Calculated properties

A C atom (in CHCl3MoO2; bonded to H and 2 O) of the adsorbed product of the step O-MoCl4* + HCOOH → O-MoCl3(O2CH)* + HCl (earlier: MoCl5 binds at O-H and loses Cl as HCl) on α-cristobalite SiO2(101) with 4.9 single silanols per nm² (coverage 0.61 per nm²) was studied in PBEsol ΔSCF on r2SCAN+rVV10 geometries (remark: its lab check passed, but had no case like this; the product may have lower forms; less sure, as electrons probably drifted into a level that the hole pulls down), where its C 1s core-level binding energy (CLBE, from the surface's pre-adsorption vacuum level, aligned to one measured peak) equals 294.58 eV.
Within B2GP-PLYP-D3(BJ)//ωB97X-D3(BJ), the gas-phase dissociation B(vinyl)Cl2 → BCl2 + C2H3 (remark: not checked against measurements) is found to have a BDE at 0 K of 4.97 eV.
A Hf atom (in Cl2Hf; bonded to 2 Cl, and to 2 O of the surface) of the adsorbed product of the step O-H* + O-HfCl3* → (O)2HfCl2* + HCl (earlier: HfCl4 binds at O-H and loses Cl as HCl) on OH-terminated amorphous InGaZnO4 (6.9 OH nm⁻²) (adsorbate coverage of 0.86 per nm²) was studied in r2SCAN on r2SCAN+rVV10 geometries (remark: one small patch, and a learned potential made the glass; the surface is metastable, as it has a lower form; the product may have lower forms), where its ground-state Bader charge of Hf equals 2.40 e, its Hf Bader charge (core-hole state, incl. hole charge) equals 2.48 e and its increase in the adsorbate's Bader electron population with the core hole (an overestimate of the charge transfer) equals 0.51.
Within ωB97M-V//PBE0-D3(BJ), the gas-phase reaction ZrCp2Me2 + H2O → ZrCp2Me(OH) + CH4 (remark: not checked against measurements) is found to have a ΔrH(298 K) of -155.3 kJ/mol, a Gibbs free energy change of the reaction at 298 K and 1 bar of -153 kJ/mol, a Gibbs free energy change of the reaction at 500 K and 1 bar of -151 kJ/mol and a Gibbs free energy change of the reaction at 700 K and 1 bar of -149 kJ/mol.
Within PBE0-D3(BJ) on r2SCAN+rVV10 geometries, the reaction Si-N + H2 → Si-H + H-N of one molecule with one Si-N bond in silicon-rich hydrogenated amorphous silicon nitride (SiN:H) with 13% H (modelled as Si52N56H16) (lowest found in a search over such bonds) (remark: barely checked against measurements; the glass is a bond-switching model; probably about 0.2 eV too low, to judge by coupled cluster on molecules) is found to have an E(TS) − E(free molecule) − E(empty glass) of 1.07 eV.
Within r²SCAN, a Zn atom (bonded to 4 O; 3.22 Å from the defect) at interstitial H (charge -1; as H on metal; nearest metals Zn at 1.6 Å, Ga at 2.6 Å, Ga at 2.7 Å, Ga at 3.1 Å and Ga at 3.1 Å) in amorphous In-Ga-Zn oxide (In:Ga:Zn = 2:3:1) (remark: such values missed their lab check; a learned potential made the glass; usually not the lowest form at this charge) is found to have a nuclear quadrupole coupling constant C_Q of ⁶⁷Zn of -18.0 MHz and an asymmetry parameter η of the electric field gradient tensor of 0.79.
Within harmonic transition-state theory on optB88-vdW//rev-vdW-DF2, the dissociation of adsorbed SiHF2 into adsorbed SiHF and F on Ir(211) (remark: the same calculation in rev-vdW-DF2 missed its lab check on barriers) is found to have a decadic logarithm of the forward rate coefficient in s⁻¹ at 200 °C of 2.0, a decadic logarithm of the forward rate coefficient in s⁻¹ at 300 °C of 3.9, a decadic logarithm of the forward rate coefficient in s⁻¹ at 400 °C of 5.2 and a log10 of the reverse rate coefficient in s⁻¹ per surface site at 300 °C, for unit coverages of the reacting species of 7.6.
Within r2SCAN on r2SCAN+rVV10 geometries, one NO molecule in a-SiCN:H with 39 at.% H (modeled as Si36N22C28H54) (one cell's permeation bottleneck, inside a 13 Si/10 C/3 N ring, center 1.89 Å from the nearest original glass atom position, tightest contact 2.14 Å from N to H) (remark: not checked against measurements; the glass is a bond-switching model; the search can miss sites where the gas takes an electron or reacts) is found to have a permeation energy barrier ΔE_perm (top of the easiest pathway through the glass, with the free gas as zero) of 0.48 eV and an overall diffusion barrier along the optimal minimum-energy path (MEP) through the glass, referenced to the lowest-energy site of 0.61 eV.
Within ωB97M-V//ωB97X-D3(BJ), gaseous Si(CF3)⁻ (anion of: (trifluoromethyl)silicon) is found to have a ground-state spin multiplicity (2S + 1) of 3.
Within one-shot HSE06 on r2SCAN+rVV10 orbitals and geometries, an isolated AlN(11-20) slab of 12 cation planes built from the P6_3mc wurtzite phase (bare surfaces) (remark: not checked against measurements; the k-mesh can miss a band edge) is found to have a depth of the bulk conduction band minimum below the mean vacuum level of the two faces of 1.19 eV.
Within r2SCAN + T-matrix and Boltzmann transport, vanadium replacing indium in bixbyite In2O3 (1 × 10²⁰ cm⁻³ defects in the +2 charge state on C2 indium sites, relaxation time approximation at 300 K, excluding phonon scattering by free carriers) (remark: this method missed its lab check on dopants that give free carriers; the defect's scattering is probably a little low) is found to have a frequency below which phonons carry 50% of the heat of 1.3 THz and a MFP below which phonons contribute 50% of the lattice thermal conductivity of 130 nm.
Within r2SCAN+rVV10, the point defect F_Te in alpha-Sb2Te3 (lattice site of multiplicity 3 and Wyckoff letter a, bonded to 6 Sb, bond lengths averaging 3.16 Å) is found to have a Bader charge of the F atom in charge state +1 of -0.80 e and a Bader charge of the F atom in charge state -1 of -0.81 e.
the post-reactive complex for ZrCl4 + SiH2Cl2 → Zr(SiHCl2)Cl3 + HCl (silylation, gas phase) (singlet state) was studied in r2SCAN-D4//ωB97X-D3(BJ) (remark: not checked against measurements), where its relative enthalpy at 298 K (vs. separated reactants) equals 162.0 kJ/mol.
the gas-phase dissociative electron attachment e⁻ + RhCp(CO)(NCMe) → Rh(CO)(NCMe)⁻ + Cp (NCMe: acetonitrile) was studied in PBE0-D3(BJ)//ωB97X-D3(BJ) (remark: not checked against measurements), where its thermodynamic threshold energy at 0 K equals 2.25 eV.
Within optB88-vdW//r2SCAN+rVV10, the reaction O-H* + Hf(MeCp)2Me(OMe) → O-Hf(MeCp)2Me* + MeOH (Hf(MeCp)2Me(OMe) = methoxo(methyl)bis(methylcyclopentadienyl)hafnium) at a full inhibitor layer of trimethoxy(propyl)silane (bound by Si(nPr)(OMe)3 + H* → SiC5H13O2* + CH4O; 2.5 per nm²), less one molecule per cell, on amorphous HfO2 surface with an OH density of 6.7 nm⁻² (supercell area of 1.19 nm²) (remark: not checked against measurements; one patch of a glass that a learned potential made; the separated products may be too high) is found to have a ΔE, separated reactants → separated products of 0.74 eV.
Within r2SCAN-D4//ωB97X-D3(BJ), the gas-phase dissociative ionization e⁻ + In(dmae) → In + dmae⁺ (rearranged) + 2 e⁻ (dmae: 2-dimethylaminoethoxo) (remark: not checked against measurements) is found to have a thermodynamic threshold energy at 0 K of 8.77 eV.
Within RPBE//r2SCAN+rVV10, the etch step (*Si)SiF3 + F(g) → *Si• + SiF4(g) (F• breaking the last Si-Si back bond; once the site has reacted with 2 HF) on (110) surface of silicon with one H atop every top-layer Si atom (cell area 1.25 nm²) (remark: r2SCAN+rVV10 missed its lab check on barriers; no saddle was found; semilocal DFT tends to lower or remove radicals' barriers) is found to have an overall barrier height with desorption, max(Ej − Ei) for state j after state i of 0.00 eV.
Within RPBE//rev-vdW-DF2, the reaction Ru(Me-amd)2(CO)2(g) + 4 HCOOH(g) → Ru(s) + 4 HCN(g) + 10 CO(g) + 11 H2(g) (Me-amd: N,N'-dimethylacetamidinate) (remark: this method missed its lab check, putting depositions too far uphill) is found to have an electronic reaction energy ΔEr of 16.20 eV, a reaction free energy at 200 °C with each gas at 1 bar of -0.08 eV, a reaction free energy at 300 °C with each gas at 1 bar of -2.83 eV and a reaction free energy at 400 °C with each gas at 1 bar of -5.59 eV.
t-ZrO2:Mg (P42/nmc) with 6.25% Mg on the cation sublattice and 3.12% charge-compensating V_O on the O sublattice (σ = 0, single SQS configuration, Zr30Mg2O62) was studied in GGA-PBEsol (remark: the same calculation in r2SCAN+rVV10 missed its lab check), where its εr^S (static, mean) equals 43.9, its smallest principal component of the clamped static dielectric tensor equals 22.3, its intermediate principal component of the static permittivity tensor (clamped) equals 52.2 and its largest principal static dielectric constant at fixed strain equals 57.3.
Within r2SCAN+rVV10, HfI4 adsorbed on a full inhibitor layer of 3-hexyne (bound by hexyne → C6H9* + ½ H2; 3.4 per nm²) on W (110), bare (supercell area of 1.48 nm²) is found to have a d(I_mol···H_inh), shortest of 3.15 Å, a vertical position of the precursor's Hf atom relative to the topmost non-hydrogen atom of the unperturbed layer, positive above of 3.2 Å and a q_Bader of the adsorbed molecule of 0.03 e.
the reaction NiCp2* → Ni(cyclo[CCHCHCHCH])(Cp)* + H* on Ni/Si-terminated NiSi(111) precovered with 1.3 (Cp) per nm² (1.54 nm² cell) was studied in harmonic transition-state theory on rev-vdW-DF2 (remark: this method missed its lab check on clean surfaces' barriers; any barrier to entering the layer is left out; may be too fast, as any rise to the separated fragments isn't counted), where its decadic logarithm of the reactive sticking coefficient at 300 °C in the absence of blocking by the layer equals 0.0.
Within RPBE, the Σ27 (115)[1-10] symmetric tilt grain boundary in CsCl-type NiAl (remark: not checked against measurements) is found to have a W_sep (work of separation) of 3.08 J/m2.
Within transition-state theory on optB88-vdW//r2SCAN+rVV10, RuO4 adsorbed on a full inhibitor layer of acetylacetone (enol) (bound by Hacac + NH2* → C5H7O2* + NH3; 3.4 per nm²) on amorphous Si3N4 with 4.3 NH2 and 4.3 NH per nm² (1.16 nm² cell) (remark: not checked against measurements; one patch of a glass that a learned potential made; the slab has a lower form; with estimated vibrations) is found to have an Arrhenius activation energy of molecular desorption at 250 °C of 0.45 eV, a log10 of the molecular desorption rate constant in s⁻¹ at 150 °C of 10.1, a log10 of the molecular desorption rate constant in s⁻¹ at 250 °C of 11.1 and a log10 of the molecular desorption rate constant in s⁻¹ at 350 °C of 11.8.
Within ωB97X-D3(BJ), the reactant complex of the gas-phase reaction Hf(MeCp)2(CH3)2 + Si(O)(OSiH3)2 → Hf(OSi(CH3)(OSiH3)2)(MeCp)2(CH3) (singlet; second reactant: a molecular model of a silanone, which is an Si=O; surface modeled: silica) is found to have a Hf–C distance (bond broken in the reaction) of 2.46 Å, a Mayer bond order of the Hf–C bond broken in the reaction of 0.66, a distance between the Hf and O atoms that become bonded in the reaction of 4.43 Å, a Hf–O Mayer BO (bond made in the reaction) of 0.00, a distance between the Si and C atoms that become bonded in the reaction of 1.93 Å and a Si–C Mayer BO (bond made in the reaction) of 0.85.